{"formula": "nickel manganese oxide (NiMn₄O₈)", "sg": "C2/m, No. 12", "xc": "r2SCAN+U", "enthalpy of formation [eV/atom]": -1.72}
{"formula": "C₃₂H₂₈N₂S₄", "sg": "P1̄, No. 2", "xc": "r2SCAN+rVV10", "occupation n_3p per S atom": 4.0, "sulfur 3p band centre (filled states only, valence band top at zero) [eV]": -2.72}